Computed values

monoclinic Pb3ZrNb2O9 (space group Pm, no. 6) was studied in SCAN (remark: doubtful: it includes the strain energy of another functional's geometry), where its E_f equals -2.3 eV atom⁻¹.
Within PBE, trigonal SnZr3Ge4 (space group P3m1, no. 156) is found to have a volume of 27 Å^3/atom.